First-principles data

We ran r²SCAN on Ta₁₁MgSi₂₄ in C2, no. 5 and found that its D_calc is 8.56 g/cm^3, its energy above the lowest-energy combination of other phases is 50 meV atom⁻¹, its crystal binding energy relative to isolated atoms is 5.97 eV per atom and its N(E_F) is 0.25 per eV per atom.
We ran r2SCAN+rVV10 on Pd₂Ba₃As₃ in Cmcm, no. 63 (remark: another defect is cheaper) and found that its E_form of the lowest-energy stoichiometric antisite pair is 0.94 eV.
We ran GGA-PBEsol on AlNb₂B₆ in P6/mmm, no. 191 and found that its D_calc is 5.74 g/cm^3, its energy above the lowest-energy combination of other phases is 24 meV atom⁻¹ and its N(E_F) is 0.28 per eV per atom.
We ran r2SCAN, averaged at 300 K, over all directions on ScTlS₂ in R3̄m, no. 166 and found that its direction-averaged hole mass is 0.36 m_0.
When the (116) surface of Pd₉Ta₂Zr in I4/mmm, no. 139 is calculated with r²SCAN, the work function φ is 4.77 eV.
We ran HSE on Ti₂AuPb₂₇O₃₃ in P1, no. 1 and found that its calculated electronic band gap is 1.70 eV.
When PbRh₂Pr in Fm3̄m, no. 225 is calculated with r²SCAN, the bulk elastic modulus is 119 GPa.
When Ag2CdGeTe2Se2 in C2 is calculated with the study of doping limits (r2SCAN+rVV10, against HSE06's band edges), the upper limit of the Fermi level under n-type doping, measured down from the CBM is 0.26 eV, the Fermi-level limit for hole doping, measured upward from the top of the valence band is 0.21 eV and the lesser of the p-type doping limit above E_V and the n-type doping limit below E_C is 0.21 eV.
We ran r²SCAN on Cr₃AlMg₂S₈ in R3̄m, no. 166 and found that its heat of formation is -1.30 eV per atom.
We ran r²SCAN on V₃InO₉ in C2/c, no. 15 and found that its net magnetization is 0.00 μB per atom.
We ran r²SCAN on the (111) surface of CuMg2IrO6 in P21/c and found that its ionisation energy is 6.12 eV.
When Nb₂ScO₆ in P2₁/c, no. 14 is calculated with r²SCAN, the atomic volume is 11.9 Å3/atom.
We ran r²SCAN on the (210) surface of Gd₂Ru₂O₇ (gadolinium ruthenate) in Fd3̄m, no. 227 (remark: may be polar) and found that its surface energy γ is 1.72 J m⁻².
We ran HSE06+D3 on BaSn2O3 in C2/c and found that its calculated minimum direct energy gap is 2.12 eV, its calculated band gap including spin-orbit coupling is 1.64 eV, its D_calc is 5.87 g/cm^3 and its energy above the lowest-energy combination of other phases is 129 meV atom⁻¹.
We ran r²SCAN on the (131) surface of Sn₂Y in Cmcm, no. 63 and found that its work function φ is 3.85 eV.
We ran HSE on Al₂CaGe₂ in P3̄m1, no. 164 and found that its calculated electronic band gap is 0.00 eV.
When CaMnSi2O6 in C2/c is calculated with HSE06 (on a learned potential's structures, which DFT didn't relax again where its forces were small, with any size correction from that potential's own relaxations, and in HSE06's lattice) (remark: here with no correction for the supercell's size), the E_m (Cu_i, lowest-barrier path, HSE06) is 0.549 eV.
When CuTi₂N in Cmcm, no. 63 is calculated with r²SCAN, the shear modulus is 92 GPa and the modulus of elasticity in tension is 237 GPa.
When NdU2Ni9 in R-3m is calculated with r²SCAN, the D_calc is 11.35 g/cm^3, the energy above the lowest-energy combination of other phases is -2 meV atom⁻¹ and the N(E_F) is 0.75 per eV per atom.
We ran r²SCAN on an interstitial boron atom in Nb₁₆Ba₃O₂₃ in Cmmm, no. 65 and found that its binding energy E_b of one inserted B atom is 0.21 eV, its relaxation volume Ω_rel of an interstitial boron atom is 8.6 Å^3 and its M_tot(host cell + one B atom) − M_tot(host cell) is 0.00 μB.
When Mo₂FeCsO₈ in P3̄m1, no. 164 is calculated with r2SCAN+U, the atomic volume is 19.0 Å3/atom.
When NiRb₂O₂ in I4/mmm, no. 139 is calculated with r2SCANh, the heat of formation is -1.35 eV per atom.
When the (112̄3) surface of Al₄GaSb₅ in R3m, no. 160 is calculated with r²SCAN, the surface energy γ is 0.73 J m⁻².
When Ba₃Si₂As₄ in C2/c, no. 15 is calculated with HSE, the calculated minimum direct energy gap is 1.45 eV.
When the (210) surface of CuHfGe in Pnma, no. 62 is calculated with r²SCAN, the surface energy γ is 1.56 J m⁻².
We ran r²SCAN on Al₃Cu₂Sr in P6/mmm, no. 191 and found that its mean formation energy of a set of vacancies is 1.51 eV.
We ran r2SCAN+rVV10 on NbHfC₂ in R3̄m, no. 166 and found that its D_calc is 10.44 g/cm^3, its energy above the lowest-energy combination of other phases is -3 meV atom⁻¹, its crystal binding energy relative to isolated atoms is 8.13 eV per atom and its N(E_F) is 0.31 per eV per atom.
We ran r²SCAN on the (211) surface of Bi₄Ba₃O₁₂ in Im3̄m, no. 229 and found that its work function φ is 4.64 eV.
When the (201) surface of CuY₄Te₃ in Cmmm, no. 65 is calculated with r²SCAN, the work function φ is 3.17 eV.
We ran r²SCAN on NiCaBN in P4/nmm, no. 129 and found that its atomic volume is 11.7 Å3/atom.
When Ba₂LuB₂O₆Cl in P2₁/m, no. 11 is calculated with HSE06 with spin-orbit coupling, the difference between the direct and fundamental band gaps (HSE06+SOC) is 0.11 eV and the spin–orbit lowering of the HSE06 gap E_g is 0.00 eV.
We ran HSE on Pd₂La₂O₇ in Fd3̄m, no. 227 and found that its calculated electronic band gap is 2.08 eV.